According to RPBE//rev-vdW-DF2, Cl transfer to the surface (RuCl2(CO)3* → RuCl(CO)3* + Cl*) on the Al-terminated RuAl(100) slab with a preadsorbed H layer of 13.0 atoms nm⁻² (supercell area of 1.07 nm²) (remark: the layer rearranges into a higher form than its reference, and a lower one may exist; it may split as it lands) has an Ea from the adsorbed reactant of 0.21 eV.
At the PBEsol ΔSCF on r²SCAN+rVV10 geometries level, an N atom (in C4H12N2Si; bonded to 2 C and Si, and to Ir of the surface) of reacted SiH2(NMe2)2 (split into C4H12N2Si (on Ir and O), H (on O) and H (on Ir)) on Ir(111) slab with a p(2×2) array of O adatoms in threefold fcc positions (¼ monolayer) (adsorbed at a surface density of 0.98 × 10¹⁴ per cm²) (remark: not checked against measurements; other products may be lower) shows a core-level N 1s binding-energy shift (relative to N bonded to 2 C and Si in gaseous SiH2(NMe2)2, after adding the adsorbate-free surface's work function) of 0.59 eV.
According to RPBE//rev-vdW-DF2, Si2H6* dissociation to 2 SiH3* on Mo3Si(110) (Si-terminated) with a preadsorbed CO coverage of 3.0 nm⁻² (supercell area of 1.35 nm²) (remark: not checked against measurements; an adsorbate has partly split) has a ΔEr (each adsorbed species calculated separately) of -0.75 eV.
According to PBEsol, an adsorbed gold cluster of 2 atoms on clean InP(110) (lowest-energy isomer identified, without surface reaction) (remark: the same calculation in r2SCAN+rVV10 missed its lab check; the program warned about an electronic state) has a per-atom dissociation energy of the supported cluster into isolated adatoms of 0.58 eV and an E_(N−1) + E1 − EN (adsorbed clusters and isolated adatom) of 1.16 eV.
At the r²SCAN+rVV10 level, the band of the bend of CH bonded to two C and Ru (mixed with the C-C stretch of CH bonded to two C and Ru; the 3rd highest in wavenumber of 6 such; 2 modes per cell) at the reacting site after the step O-H* + RuCpEt(CO)2 → O-Ru(C5H5)(CO)2* + C2H6 on low-cristobalite SiO2(101) (single-silanol coverage: 4.9 nm⁻²) (1.6 nm² surface cell) (remark: such values missed their lab check in r2SCAN+rVV10; the product may have lower forms) shows a ν̃_harm of the band's lowest-wavenumber component of 1075 1/cm and a highest harmonic frequency in the band of 1081 1/cm.
At the RPBE ΔSCF on r²SCAN+rVV10 geometries level, a surface Ta atom (bonded to 10 Ta, and to Ti of the adsorbate; 0.3 Å below the adsorbate-free surface's top heavy atom) beside the adsorbed product of the step TiCl3* → TiCl2* + Cl* (earlier: TiCl4 dissociates at its bond to Cl) on adsorbate-free Ta(110) (adsorbed at a surface density of 0.81 × 10¹⁴ per cm²) (remark: its lab check passed, but had no case like this; may be in another magnetic state; the product may have lower forms) shows a Ta 4f7/2 core-level binding energy (CLBE, Fermi-level reference, aligned to one measured peak) of 21.34 eV and a XPS chemical shift of Ta 4f7/2 from the substrate component of -0.23 eV.
According to RPBE//r²SCAN+rVV10, the reaction Si-N-H* + Ti(NMe2)4 → Si-N-Ti(NMe2)3* + HNMe2 (next cycle's ligand exchange; following N-H* + SiCl4 → N-SiCl3* + HCl and then N-SiCl3* + NH3 → N-SiCl2(NH2)* + HCl and then N-SiCl2(NH2)* + NH3 → N-SiCl(NH2)2* + HCl and then N-SiCl(NH2)2* + NH3 → N-Si(NH2)3* + HCl; the grafted Si is bonded to one NH of the surface) on (0001) face of β-Si3N4 bearing 6.0 NH2 and 6.0 NH per 100 Å² (cell area 1.50 nm²) (remark: not checked against measurements) has a reactant Ead (negative for exothermic adsorption) of 0.52 eV, a reaction energy with reactants and products at infinite separation of 0.37 eV and an E(adsorbed products before desorption) − E(separated reactants) of 1.33 eV.
According to r²SCAN+rVV10, anatase TiO2:Gd,F (1 Gd replacing Ti, 1 F replacing O, 16-formula-unit cell) (lowest-energy configuration found, zero stress, space group Pm, axes of the ideal anatase cell with a ≤ b) (remark: this method missed its lab check; functionals give different space groups; the cell is polar, so this may be a frozen ferroelectric's response) has a soft-mode frequency (E ∥ a) of 250 1/cm, a soft-mode frequency along the b axis of 239 1/cm, a frequency of the c-polarised soft phonon of 306 1/cm, a soft-mode share of the a-axis lattice permittivity of 0.52, a soft-mode fraction of the ionic dielectric constant along b of 0.38 and a fractional soft-mode contribution to ε_ion along c of 0.17.
At the HSE06 level, the H interstitial near the interface between HfO2/SiO2 and Si0.75Ge0.25(001) strained to Si (0.3 Å into the amorphous SiO2 from interface 4, the lower (001) face of Si0.75Ge0.25 against SiO2, bonded to 1 O at charge +1, bonded to 1 Si at charge -1) (remark: one site in one model; its depth differs with its charge) shows a total spin magnetisation in charge state -1 of 0.00 μB, a nearest-neighbor distance of the H atom, to Si, charge state -1 of 1.461 Å and an atomic charge of H in the intrinsic atomic orbital basis, charge state -1 of -0.16 e.
At the harmonic transition-state theory on optB88-vdW//rev-vdW-DF2 level, the reaction SiCH2CHCH2* → CH2CHCH2* + Si* on Ni/Si-terminated NiSi(010) (axes b < a < c) (remark: the same calculation in rev-vdW-DF2 missed its lab check on barriers; the barrier may be too low, as DFT didn't follow the whole path) shows a base-10 logarithm of the forward reaction rate constant in s⁻¹ at 200 °C of 7.3, a base-10 logarithm of the forward reaction rate constant in s⁻¹ at 300 °C of 8.5, a base-10 logarithm of the forward reaction rate constant in s⁻¹ at 400 °C of 9.3 and a log10 of the reverse rate constant in s⁻¹ at 300 °C, per site at unit coverages of 8.1.
At the r²SCAN ΔSCF on r²SCAN+rVV10 geometries level, a C atom (in a molecule with no bond to the surface; bonded to 2 H, N and C; one of 3 alike) of intact adsorbed NEt3 on OH/H-terminated Si(100)-(2×1) (one of each per dimer, all OH on the same side of the dimer row) (adsorbed at a surface density of 0.85 × 10¹⁴ per cm²) (remark: not checked against measurements; the surface is metastable, as it has a lower form) shows a core-level C 1s binding-energy shift (relative to C bonded to 2 H, N and C in gaseous NEt3) of -0.55 eV, an initial-state part of the C 1s shift (relative to C bonded to 2 H, N and C in gaseous NEt3) of 0.55 eV and a final-state (screening) part of the C 1s shift (relative to C bonded to 2 H, N and C in gaseous NEt3) of -1.10 eV.
According to r²SCAN, WSi2 (tungsten silicide) (I4/mmm, no. 139) (C11b-type structure, tensile axis [111], uniaxial stress state) has a true stress at 1% tensile strain of 5.16 GPa, a true stress at 2.5% tensile strain of 12.3 GPa, a true stress at 5% tensile strain of 22.3 GPa, a true stress at 7.5% tensile strain of 29.8 GPa and a true stress at 10% tensile strain of 35.4 GPa.
At the r²SCAN+rVV10 on rescaled r²SCAN geometries level, Ar_{i} in RuO2 (ruthenium oxide) (P42/mnm, no. 136) (energetically preferred site, Ar surrounded by 7 O and 1 Ru, off-site Ru host atoms, with respect to gas-phase Ar) (remark: not checked against measurements; run without spin, though r2SCAN would give the crystal moments; the small cell strains the interstitial, raising its energy) shows a solution energy without ZPE correction of 8.60 eV and a solution energy E_sol with r²SCAN ZPE of 8.65 eV.
At the r²SCAN level, Zn interstitial near the amorphous Al2O3/amorphous InGaZn4O7 interface (5.5 Å into the amorphous Al2O3 from interface 1, bonded to 4 O at charge +2, Fermi level at the VBM of amorphous InGaZn4O7, against hcp Zn) (remark: one site in one model; includes a wider rearrangement of the stack; the defect moves or rebonds away from this site; not converged with the cell's size; not checked against measurements) shows a defect formation energy in charge state +2 of -3.21 eV.
According to r²SCAN-D4/SMD//B3LYP-D4, the aqueous cleavage of the Si-Si bond of Si(SiH3)(OH)2-SiH3 (a cluster model of silicon) by HF2⁻ (2 further explicit waters, etchant at 1 mol/L, associative path) (remark: this method missed its lab check; in ωB97M-V/SMD it lies below a neighboring minimum, so is no barrier from that side) has a Gibbs free energy of TS3 (3 H transfers) relative to the separated reactants at 25 °C of 18.5 kJ/mol.
According to DD-PBE0 on HSE06 geometries, Lu on Hf's site next to Ta on Hf's site in monoclinic HfO2 (P21/c) (charge +1, spin 1/2, about C1 symmetry, nucleus: Lu with 7 O at 2.15 to 2.33 Å, part of the defect, 2.33 Å from the atom with the most spin) (remark: the isotropic part lacks core polarization) has a ¹⁷⁵Lu isotropic hyperfine parameter a of -22.1 MHz and an anisotropic ¹⁷⁵Lu hyperfine constant b (A∥ = a + 2b) of -0.73 MHz.
At the PBEsol on rescaled r²SCAN geometries level, a free-standing (0001) slab, 2.23 nm thick, of Re (P63/mmc, no. 194) (number of atomic layers N = 10) shows a Fermi-level DOS per atom of 0.677 states/(eV atom).
According to r²SCAN, vacancy-mediated migration of Re in NiAl intermetallic (Pm-3m, no. 221) (Ni-site substitutional–vacancy pair, vacancy also on the Ni site) has a QTAIM charge of Re in the ground-state configuration of -3.81 e, a local magnetic moment on Re in the most stable configuration of 0 μB, a relaxation volume in the lowest-energy state of 3.1 Å³, a shortest Re–Al interatomic distance in the most stable configuration of 2.53 Å and a shortest Re–Ni interatomic distance in the most stable configuration of 2.87 Å.
At the r²SCAN+rVV10 level, the reaction NH2* + N2H4 → NHNH2* + NH3 (surface group's replacement) on amorphous Si2N2O with 1.7 NH2, 3.4 OH and 3.4 NH per nm² (1.18 nm² cell) (remark: not checked against measurements; one patch of a glass that a learned potential made) shows a reactant Ead (negative for exothermic adsorption) of -0.98 eV and a net energy change from isolated reactants to isolated products at the most favorable site examined of -0.38 eV.
At the LAK on r²SCAN geometries level, an O atom (bonded to 2 In and 2 Ga; 3.36 Å from the defect) at an O vacancy holding one H (charge +1; as H on metal; the missing O was bonded to 1 In and 2 Ga; nearest metals In at 1.6 Å, Ga at 1.9 Å, Ga at 3.2 Å, In at 3.2 Å and Ga at 3.3 Å) in a-InGaO (In:Ga = 2:1) (remark: such values missed their lab check; a learned potential made the glass; includes a lasting rearrangement of the glass) shows a ¹⁷O C_Q of 1.70 MHz.
At the rev-vdW-DF2 level, the dissociation of adsorbed SiCl2I into adsorbed SiClI and Cl on the Si/Ti-terminated Ti5Si3(0001) surface (remark: not checked against measurements; the program warned about an electronic state) shows a ΔEr (each adsorbed species calculated separately) of -1.48 eV.
According to ωB97M-V//ωB97X-D3(BJ), the gas-phase dissociation Fe(CO)4(NMe3)⁻ (in loosely held pieces) → Fe(CO)3(NMe3)⁻ + CO (remark: not checked against measurements; the double hybrid and the other functionals disagree; spin-contaminated) has an E_diss at 0 K of 1.49 eV.
At the r²SCAN on HSE06 geometries level, the Zn_{Ga}-Li_{i} associate in monoclinic Ga2O3 (charge +1, spin 1/2, on the Ga site with 4 O at a mean 1.84 Å, about C1 symmetry, nucleus: Ga with 4 O at 1.82 to 1.88 Å, 3.12 Å from the atom with the most spin) shows a ⁶⁹Ga nuclear quadrupole coupling eQV_zz/h of 21.7 MHz and a net unpaired spin inside the atomic Voronoi polyhedron of -0.004 electrons.
According to r²SCAN, wz-GaN:Sr,Zr with 12.5% Sr and 12.5% Zr as percentages of all cation sites (stress-free, single Ga36Sr6Zr6N48 special quasirandom structure, collective polarization reversal through the hexagonal-BN-like intermediate) (remark: the same calculation in r2SCAN+rVV10 missed its lab check; real films switch at far lower fields) has an Ec,int from the path's maximum slope, forward direction of 28.1 MV/cm and a homogeneous-switching coercive field from the path's steepest slope, backward of 28.4 MV/cm.